With rMS-RPBEl, we obtain for Al4Ga2PN5 (C2) (remark: doubtful: it includes the strain energy of another functional's geometry) an E_mix (ref. Al2GaP3 and Al2GaN3, both Immm) of 216.6 meV/atom.

Calculations on Al2GaPN2 (C2) with optB88-vdW (remark: doubtful: it includes the strain energy of another functional's geometry) yield an E_mix (ref. Al2GaP3 and Al2GaN3, both Immm) of 276.5 meV/atom.